First-principles data

heavily hafnium-doped ZnO (P63mc, 2.78% of the zinc replaced, 1.2×10²¹ dopant atoms/cm³), periodic array of neutral dopants, at the undoped r2SCAN lattice, no spin-orbit coupling / HSE06 on r2SCAN geometries (remark: not checked against measurements) / free electrons per dopant: 2 / calculated host Eg without dopants: 2.514 eV
amorphous Al2O3 with 7.2 OH/nm², reaction C3H9OSi* + H2 → C3H10OSi + H* at a full inhibitor layer of chlorotrimethylsilane (bound by SiMe3Cl + H* → SiC3H9* + HCl; 2.7 per nm²), 1.11 nm² cell / r2SCAN+rVV10 (remark: one patch of a glass that a learned potential made; the slab has a lower form) / dTS(H–O) of the bond formed in the reaction: 1.16 Å / dTS(H–Al) of the bond formed in the reaction: 1.78 Å / H-H distance at the transition state, for a bond that the reaction breaks: 1.11 Å / O–Al separation at the saddle point for the bond that breaks: 1.93 Å / lower bound on the magnitude of the imaginary vibrational frequency at the transition state: 971 cm^-1 / ZPE correction to the transition-state energy, relative to the separated reactants: 0.15 eV
polar orthorhombic (Pca21) ZrO2 with Sn on 3.12% of the cation sites and uncompensated vacancies on 3.12% of the O sites, stress-free, one quasi-random Zr31SnO62 cell / DFT (PBEsol) (remark: not checked against measurements) / Hill average of the bulk modulus, KH: 189 GPa / arithmetic mean of the Voigt and Reuss shear moduli: 95 GPa
the gas-phase dissociative ionization e⁻ + SO(OH) → SO + OH⁺ + 2 e⁻ / PBE0-D3(BJ)//ωB97X-D3(BJ) (remark: not checked against measurements) / reaction threshold energy from thermochemistry at 0 K: 15.82 eV
bare, unpassivated (10-10) AlN, surface Al atom (bonded to 3 N, and to F of the adsorbate; 0.2 Å below the adsorbate-free surface's top heavy atom; one of 2 alike) beside intact adsorbed SiF4, coverage 1.08 per nm² / r2SCAN+rVV10 (remark: at best metastable, as a reacted form is lower) / minimum bond distance r_min(Al–N): 1.77 Å / maximum Al–N bond length: 1.85 Å / d(Al–F_ads): 2.16 Å
a free-standing (110) film of 5 cation layers cut from polar orthorhombic (Pmn21) HfO2, indexed on a 3.4 × 5.1 × 3.8 Å cell, bare / r2SCAN+rVV10 (remark: not checked against measurements) / bulk-normalized polar displacement at the slab center (component along the bulk polarization): 102 % / magnitude of the in-plane cation–anion polar displacement at the film center: 0.319 Å / mid-film cation–anion polar displacement (out-of-plane magnitude): 0.000 Å
single Rh adatom on a pseudomorphic Ir monolayer on Rh(111) / r2SCAN+rVV10 (remark: not checked against measurements; the program warned about an electronic state; the slab's magnetism may be an artefact; the added element's arrangement is assumed) / surface migration energy by the hopping mechanism, easiest direction: 0.250 eV
bulk-phase Ir (Fm-3m), etch reaction Ir(s) + 2 HCl(g) + 2 PMe3(g) → IrCl2(PMe3)2(g) + H2(g) / r2SCAN+rVV10 / overall energy of reaction per atom etched: -1.33 eV